| compound | space group | case | theory | remark | result |
|---|---|---|---|---|---|
| interfacial Si in the Rh(111)/Si3N4(0001) coincidence interface (beta polymorph of Si3N4) | - | preferred site, area per solute 1.56 nm², surface cell ratio 25:3, relative rotation 30°, residual Si3N4 strain 2% / 2% | r2SCAN | an idealized interface, with no sites tried inside the Si3N4 | nearest Rh neighbour distance from the Si solute 2.40 Å; atoms-in-molecules (AIM) charge of the Si solute atom 1.02 e; Voronoi volume of the Si solute 14.0 Å³ |
| a 6-atom Ag cluster on bare β-Si3N4(0001) | - | lowest flat-lying form | r2SCAN+rVV10 | the surface is metastable, as it has a lower form; the flat form isn't level | d_min(Ag-Ag) in the cluster 2.69 Å; shortest distance to a surface Si atom 2.48 Å; cluster net charge from Bader analysis 0.86 e; m_s of the cluster (Hirshfeld, net) 0.0 Bohr magnetons; cluster–support adhesion energy, E_adh (gas-phase cluster fixed in the adsorbed geometry as reference, positive for binding) 7.56 eV |
| clean amorphous InGaZnO4 surface | - | surface Zn atom (bonded to 3 O, and to O of the adsorbate; 1.8 Å below the adsorbate-free surface's top heavy atom) beside intact adsorbed Mo(CO)6, coverage 0.86 × 10¹⁴ cm⁻² | r2SCAN ΔSCF on r2SCAN+rVV10 geometries | its lab check passed, but had no case like this; one small patch, and a learned potential made the glass | Zn 2p3/2 core-level shift with respect to the substrate line 0.62 eV; initial-state contribution to the Zn 2p3/2 core-level shift relative to the substrate peak 0.57 eV; ΔBE_final(Zn 2p3/2) vs. substrate peak 0.05 eV |
| the reaction cyclo[C(C(C)(CH2))CHCHCCHCH]* + O* → cyclo[C(C(C)(CH))CHCHCCHCH]* + OH* on Ru(10-11) | - | - | rev-vdW-DF2 | - | C-H separation at the saddle point for the dissociating bond 1.46 Å; d(H–O) at the transition state for the incipient bond 1.32 Å; transition-state imaginary-mode wavenumber with immobile slab atoms, sign dropped 1699 cm-1; net charge on the adsorbate at the saddle point (Bader partitioning) -2.03 e; ZPE correction to E_a,fwd -0.18 eV |
| m-hafnium(IV) oxide | - | Si_Hf-Vac_O associate, charge +2, at a 3-fold site of O and a 4-fold site of O, C1 symmetry, local vibrational mode: the 2nd highest of 2 | r2SCAN | its lab check passed, but had no case like this; may lie within the host's longitudinal optical band | harmonic vibrational frequency shift on substituting ³⁰Si for the defect's ²⁸Si -7.8 cm-1 |
| P42/nmc tetragonal HfO2, Sr on 3.12% of cation sites, compensating O vacancies on 1.56% of O sites | - | coherent with the (001) plane of the polar phase at -3% biaxial strain, in its own most stable orientation, one SQS supercell (Hf31SrO63) | r2SCAN+rVV10 | the tetragonal cell is distorted, and is tetragonal only on average | Bader charge of Sr (average) 1.59 e; Bader charge of Hf (average) 2.72 e; Bader charge of O (average) -1.36 e |
| bare α-Al2O3(0001) | - | etch step *OH + *OH → *O + H2O(g) (H2O forming from OH and a neighbouring OH; once the site has reacted with 2 HBr), 1.37 nm² cell | rev-vdW-DF2//r2SCAN+rVV10 | not checked against measurements; the initial surface may have a lower form; the product is barely a minimum | reaction energy (to the adsorbed products, before desorption) 1.37 eV |
| fluorinated m-HfO2(-111) with 18.3 F/nm² | - | reaction HfCl3* + F* → Hf vacancy + HfFCl3(g) at a top Hf atom (originally bonded to already come out onto the surface, 6.3 Å from its site, and has 6 F), restructured surface, 1.31 nm² supercell | ωB97M-V//r2SCAN+rVV10 | not checked against measurements; the surface has many rebuilt forms, and lower ones may exist; the surface is metastable, as it has a lower form | energy to desorb the etch product 2.83 eV |
| Si-doped monoclinic HfO2 (P21/c, 12.5% of cation sites) with the dopants successively filling adjacent cation planes perpendicular to the a axis of the polar phase | - | unstrained Hf28Si4O64 supercell | r2SCAN+rVV10 | - | monoclinic cell angle 99.5 °; volume per cation 33.66 Å³ |
| monoclinic PdBa2P3 | P21/c, no. 14 | crystal structure from r²SCAN, cell edges a, b, c in order of increasing length | HSE06 + Boltzmann transport with a constant relaxation time | the same calculation in r2SCAN missed its lab check on Hall coefficients for a constant mean free path; without dispersion, so weakly bound layers or chains may lie too far apart; a component's sign depends on the scattering that is assumed; so anisotropic that a polycrystal's value can lie far from the mean | ordinary ⟨R_H⟩ (295 K, B → 0, orientation average) 12.9 ×10⁻¹⁰ m³/C |
| (101)-oriented α-cristobalite SiO2 with surface Si–H species at an areal density of 4.9 nm⁻² | - | reaction MoOCl4 → MoOCl4* (with its Mo=O added across a bond of the surface's Si, which opens), cell footprint 1.63 nm² | rev-vdW-DF2//r2SCAN+rVV10 | not checked against measurements | reaction energy from the separated reactants to the adsorbed products 0.59 eV |
| Si(100)-p(2×2) (clean, buckled dimers) | - | surface Si atom (bonded to 3 Si, and to C of the adsorbate; 0.4 Å below the adsorbate-free surface's top heavy atom) beside intact adsorbed CO2, coverage 0.85 × 10¹⁴ cm⁻² | r2SCAN ΔSCF on r2SCAN+rVV10 geometries | - | Si 2p3/2 core ionization energy (relative to the vacuum level of the surface with no adsorbate, calibrated using one experimental peak) 104.37 eV; Si 2p3/2 core-level shift with respect to the substrate line 0.12 eV; initial-state contribution to the Si 2p3/2 core-level shift relative to the substrate peak 0.01 eV; ΔBE_final(Si 2p3/2) vs. substrate peak 0.11 eV |
| gas-phase reaction Zn(vinyl)2 → ZnH(vinyl) + C2H2 | - | - | ωB97M-V//PBE0-D3(BJ) | not checked against measurements | enthalpy change of the reaction at 298 K 159.7 kJ mol⁻¹; ΔG_rxn at 298 K and 1 bar 120 kJ mol⁻¹; ΔG_rxn at 500 K and 1 bar 91 kJ mol⁻¹; ΔG_rxn at 700 K and 1 bar 61 kJ mol⁻¹ |
| interfacial Zr in the Cu(111)/Si3N4(0001) coincidence interface (beta polymorph of Si3N4) | - | 1 solute per 0.50 nm², 9:1 surface unit cell match, twist angle 0°, Si3N4 strain -0.3% and -0.3% | RPBE | the same calculation in r2SCAN missed its lab check; an idealized interface, with no sites tried inside the Si3N4; the conductor would break within itself first; the fracture surfaces are metastable | ΔW_sep per solute atom (Rice-Wang), solute on the Cu fracture surface, negative for embrittlement 1.12 eV |
| (2×1)-reconstructed Ge(100) with SH/H-capped dimers (one of each per dimer), every SH on the same side of the row | - | etch step (*Ge)2(*GeH)Ge(SH) + HF(g) + HF(g) → (*Ge)2(*GeH)GeF + HF(g) + H2S(g) (HF replacing SH, with a second HF as the proton's relay), at a site where one Ge atom starts bonded to S at 2.26, Ge at 2.45, Ge at 2.46, Ge at 2.50 Å, 1.28 nm² cell | r2SCAN+rVV10 | - | r(Ge-F) at the TS, bond formed 2.00 Å; r(F-H) at the TS, bond formed 0.96 Å; r(S-H) at the TS, bond formed 1.36 Å; F-H interatomic distance at the saddle point, shorter of two bonds the reaction breaks 1.50 Å; F-H distance at the transition state, a bond that the reaction breaks, longer of two 1.96 Å; germanium-sulfur distance in the transition-state geometry, for the bond that breaks 2.59 Å |
| gaseous pyrrole | - | - | binary-encounter-Bethe (BEB) theory on Hartree-Fock orbitals with an ωB97M-V threshold | not checked against measurements | total ionisation cross section σ_ion for 10 eV electrons 0.462 Å²; total ionisation cross section σ_ion for 12 eV electrons 1.19 Å²; total ionisation cross section σ_ion for 15 eV electrons 2.14 Å²; total ionisation cross section σ_ion for 20 eV electrons 4.19 Å²; total ionisation cross section σ_ion for 30 eV electrons 7.44 Å²; total ionisation cross section σ_ion for 50 eV electrons 10.2 Å² |
| gaseous GaCl2(NMe2) | - | name: dichloro(dimethylamido)gallium | binary-encounter-Bethe (BEB) theory on Hartree-Fock orbitals with an ωB97M-V threshold | not checked against measurements | total electron-impact ionization cross section at the peak 16.0 Å²; energy of the electron-impact ionisation cross-section maximum 76 eV |
| gas-phase dissociative electron attachment e⁻ + GeH(OMe)3 → GeH(OMe)2⁻ + OCH3 | - | - | r2SCAN-D4//ωB97X-D3(BJ) | not checked against measurements | 0 K thermochemical threshold energy 1.57 eV |
| gas-phase dissociative ionization e⁻ + MoO(acac) → Mo(acac) + O⁺ + 2 e⁻ | - | acac: acetylacetonato | r2SCAN-D4//ωB97X-D3(BJ) | not checked against measurements; a ground state's spin is unsure | 0 K thermochemical threshold energy 20.99 eV |
| pristine C54-TiSi2(001) | - | reaction [C2H3O2]* + Ru(tmm)(CO)3 → [C2H3O2]Ru(tmm)(CO)2* + CO (Ru(tmm)(CO)3 = tricarbonyl(trimethylenemethane)ruthenium) at a full inhibitor layer of acetic acid (bound by AcOH → C2H3O2* + H*; 3.2 per nm²), less one molecule per cell,, cell footprint 1.57 nm² | rev-vdW-DF2//r2SCAN+rVV10 | not checked against measurements; an unconfirmed saddle; the slab has a lower form | apparent barrier (transition state vs. separated reactants) 0.56 eV |
| clean W(110) surface | - | butylsilane adsorbed, 10 Pa gas pressure, 1.13 nm² cell | transition-state theory on rev-vdW-DF2//r2SCAN+rVV10 | this method missed its lab check on desorption | log10 of the fractional coverage of physisorbed or chemisorbed intact molecules in equilibrium with the gas at 250 °C, not counting reactions 0.0 |
| MoOF4 + SiH3N(CH3)2 → MoO(N(CH3)2)F3 + SiH3F (ligand exchange, gas phase) | - | - | transition-state theory with Eckart tunneling on ωB97M-V//ωB97X-D3(BJ) (ωB97X-V for some structures) | not checked against measurements; overstated, as the saddle lies below the reactants | log10(k_∞/k_coll) at 100 °C -3.6; log10(k_∞/k_coll) at 200 °C -4.2; log10(k_∞/k_coll) at 300 °C -4.6; log10(k_∞/k_coll) at 400 °C -4.8 |
| S at the Σ3 (112)[1-10] CTB in BCC Mo | - | taking the place of molybdenum atoms, 1.37 solute atoms per square nanometre | r2SCAN | - | shortest S–Mo interatomic distance 2.53 Å; sulfur solute charge by Bader partitioning -1.09 e; dilation normal to the GB plane relative to the clean GB -0.05 Å |
| strontium-doped Hf0.5Zr0.5O2, monoclinic P21/c polymorph, 3.12% cation-site substitution, 1.56% of O sites vacant as compensation | - | coherent with the (001) plane of the polar phase at 0% biaxial strain, in its own most stable orientation, one SQS supercell (Zr16Hf15SrO63) | r2SCAN+rVV10 | - | effective coordination number (ECN) of O 3.4; mean bond distance of O to its bonded neighbours 2.133 Å |
| NbN | P-6m2 | W migration by the interstitial mechanism | HSE06 on r2SCAN geometries | not checked against measurements; a lower path may be missing; a hybrid on so coarse a k-mesh is unreliable in a metal | diffusion barrier along [001] 2.69 eV |
| Ge-substituted wurtzite Al0.75Sc0.25N (cation-site fraction 6.25%) with compensating cation vacancies (cation-site fraction 2.08%) | - | zero stress, one Al32Sc12Ge3N48 special quasirandom structure (SQS), single-domain | PBEsol | not checked against measurements | stress-form piezoelectric constant (e33) 2.27 C/m²; stress-form piezoelectric constant (e31) -0.59 C/m²; stress-form piezoelectric constant (e15) -0.30 C/m²; effective e31 of a clamped film -1.78 C/m² |
| polar orthorhombic (Pca21) ZrO2 with Tb on 6.25% of the cation sites and compensating vacancies on 1.56% of the O sites | - | stress-free, one quasi-random Zr30Tb2O63 cell | r2SCAN+rVV10 | - | Bader charge of Tb (average) 2.21 e; Bader charge of Zr (average) 2.69 e; Bader charge of O (average) -1.35 e |
| gaseous AlF(NH2) | - | name: amidofluoroaluminium | ωB97X-D3(BJ) | - | Al–F separation 1.664 Å; Al–N separation 1.769 Å; F-Al-N bond angle 117 ° |
| reaction NH3* + O* → NH2* + OH* on the Rh(211) surface | - | - | harmonic transition-state theory on optB88-vdW//rev-vdW-DF2 | the same calculation in rev-vdW-DF2 missed its lab check on barriers; a lower minimum lies just before the saddle | log10 of the forward rate constant in s⁻¹ at 200 °C, per site at unit coverages 4.9; log10 of the forward rate constant in s⁻¹ at 300 °C, per site at unit coverages 6.1; log10 of the forward rate constant in s⁻¹ at 400 °C, per site at unit coverages 7.0 |
| CH3C(CH2)NCHC_ads → CH3C(CH)NCHC_ads + H_ads on silicon-terminated CoSi2(111) | - | - | rev-vdW-DF2 | - | C-H separation at the saddle point for the dissociating bond 1.67 Å; transition-state imaginary-mode wavenumber with immobile slab atoms, sign dropped 536 cm-1; net charge on the adsorbate at the saddle point (Bader partitioning) -2.17 e; ZPE correction to E_a,fwd -0.11 eV |
| wurtzite InN | P63mc | C on N's site | r2SCAN with HSE06 band edges | a further charge may be stable; this method missed its lab check | only thermodynamically stable charge state 0.00 e |
| surface reaction TiI2(ads) + H(ads) → TiI(ads) + HI(ads) on N/Ti-terminated TiN(100) | - | - | r2SCAN+rVV10//rev-vdW-DF2 | the same calculation in rev-vdW-DF2 missed its lab check; the saddle is mainly another motion than the bond's breaking | activation energy relative to the separately adsorbed reactants 2.75 eV |